Pt5TiP in P4/mmm | PBEsol | density of electronic states g(E) within roughly 0.4 eV on either side of the Fermi level: 0.621 states/eV per atom
GaPd14Mn in P4/mmm | PBEsol | density of electronic states g(E) within roughly 0.4 eV on either side of the Fermi level: 1.208 states/eV per atom | spin polarization P close to the Fermi level: 3.84 % | largest on-site spin moment: 3.908 μB
cubic ZrN, Re on the Zr site, on 1 of 16 sublattice sites | PBEsol | density of electronic states g(E) within roughly 0.4 eV on either side of the Fermi level: 0.344 states/eV per atom
ZrHf2Co6Si6 in C2/m, neutral Zr-on-Hf antisite, 30-site supercell | HSE06 | density of electronic states g(E) within roughly 0.4 eV on either side of the Fermi level: 0.293 states/eV per atom